formula  case  theory  remark  result
interstitial C near the interface between nitrided SiO2 and the (11-20) face of 4H-SiC  7.3 Å into 4H-SiC from interface 2, bonded to 1 C + 2 Si at charge +2 and to 1 C + 3 Si at charge -2  DFT-HSE06  one site in one model; this method missed its lab check  ε(+1/0) − E_VBM, a-SiO2 4.12 eV; energy from the +1/0 transition level up to the amorphous SiO2 CBM 3.35 eV; 0/-1 CTL referenced to the 4H-SiC VBM 2.60 eV; thermodynamic charge-transition level ε(0/-1) below the conduction-band minimum of 4H-SiC 0.54 eV; ε(0/-1) − E_VBM, a-SiO2 5.19 eV; energy from the 0/-1 transition level up to the amorphous SiO2 CBM 2.28 eV
an O vacancy near the interface of SiO2 on Si3N4 (model 2)  1.3 Å into the amorphous SiO2 from interface 1, at a site bonded to 2 Si  DFT-HSE06  one site in one model; includes a wider rearrangement of the stack; this method missed its lab check  ε(-1/-2) − E_VBM, a-SiO2 6.52 eV; energy from the -1/-2 transition level up to the amorphous SiO2 CBM 0.96 eV
N on O's site near the interface of amorphous HfO2 on amorphous SiO2  0.7 Å into the amorphous HfO2 from interface 1, at a site bonded to 1 Hf + 1 Si  DFT-HSE06  one site in one model; a metastable level; this method missed its lab check  ε(0/-1) − E_VBM, a-SiO2 2.40 eV; energy from the 0/-1 transition level up to the amorphous SiO2 CBM 5.07 eV
a Si vacancy near the interface of nitrided SiO2 on Si(110)  8.4 Å into the Si from interface 1, at a site bonded to 4 Si  DFT-HSE06  one site in one model; this method missed its lab check  ε(0/-1) − E_VBM, a-SiO2 4.24 eV; energy from the 0/-1 transition level up to the amorphous SiO2 CBM 3.23 eV; thermodynamic charge-state transition energy (-1/-2) from the top of the silicon valence band 0.83 eV; EC − Et (-1/-2, Si) 0.30 eV; ε(-1/-2) − E_VBM, a-SiO2 4.30 eV; energy from the -1/-2 transition level up to the amorphous SiO2 CBM 3.17 eV